First-principles data

CoNi2Cu3Zn3Al3 (Cmm2, #35) | AM05 (remark: doubtful: it includes the strain energy of another functional's geometry) | energy of mixing from NiCuZnAl and CoCuZnAl in the P4mm structure: 4.795 meV/atom